When a free-standing 2D crystal of orthorhombic PbSe [Cmcm, No. 63] (number of layers: 3) is calculated with rev-vdW-DF2, the cleavage energy Ecl is 0.4 J/m².
We ran DFT (PBEsol) on a slab cut parallel to the (110) plane of LiAg (t ≈ 13 Å, outermost Li atoms replaced with Ti) and found that its magnetization M is 0.1 Bohr magnetons per atom.